DFT results

Compound & Space group & Method & Remark & net spin moment [μ_B/atom] \\
\hline
Cr$_{7}$LaO$_{12}$ & Im$\bar{3}$ & r2SCAN meta-GGA & the magnetic order is undecided & 0.75 \\
VInO$_{3}$ & P6$_{3}$mc & r²SCAN+U & the magnetic order is undecided & 0.40 \\
ZnCd$_{2}$As$_{6}$ & F222 & r²SCAN+rVV10 & - & 0.00 \\
OsCo$_{2}$Ge$_{4}$ & I4$_{1}$22 & r2SCAN meta-GGA & - & 0.00 \\